Calculated properties

Compound; Symmetry; Case; Functional; Remark; Magnetic moment per atom [μB per atom]
VFeRhPt; Pmmm, no. 47; -; LAK; doubtful; 0.43
Mn2Pd3; I4/mmm; spins parallel; DFT (LDA); -; 1.76
VNb2WSe8; Pmm2, no. 25; -; BEEF-vdW; doubtful; 0.16
Rh3Co13; Cmm2, no. 35; +1% biaxial strain in the (010) plane; DFT (PBEsol); -; 1.39